Calculations on Pd-substituted IrSi(011) (Si-terminated, one Si → Pd, site depth 1.5 Å) (b < a < c setting) with BEEF-vdW on rescaled rev-vdW-DF2 geometries (remark: the same calculation in rev-vdW-DF2 missed its lab check on pure metals; a whole plane shifted sideways, so it may depend on the slab's size; reference state: a whole plane shifted sideways, so it may depend on the slab's size) yield a segregation energy (from the like site 4.5 Å deep, negative if this site is favored) of -0.46 eV.